| Compound | Symmetry | System | Functional | Electron affinity [eV] |
|---|---|---|---|---|
| Ag2SeO4 | Fddd | (010) surface, ending in 2 O over Ag, from the bulk band edges | r2SCAN meta-GGA | 5.65 |